1. BAl3P3As (P3m1): r²SCAN+D3(BJ) (remark: without LO-TO splitting) highest-frequency Γ mode without LO–TO splitting 698 cm⁻¹